Calculated properties

monoclinic NaUICl4 (C2/m, no. 12) by HSE -> calculated bandgap energy 3.00 eV
TiVN (P4/nmm) by r²SCAN -> G-modulus 140 GPa, Young's modulus 351 GPa, lateral contraction ratio ν 0.26, crystallographic density D_x 5.69 g/cm3, bulk modulus (K) 242 GPa, Ranganathan–Ostoja-Starzewski anisotropy index 0.04